Q: What does r2SCAN meta-GGA give for ThNi2Si2 (space group P4/nmm, no. 129)?
A: The frequency increase Δω of the highest Raman mode on a linear contraction of 1% is 19.5 cm-1.

Task: estimate the GGA-PBEsol result for Cu2BeSiSe4 (space group I-4).
Answer: frequency increase Δω of the highest Raman mode on a linear contraction of 1% 24.9 cm-1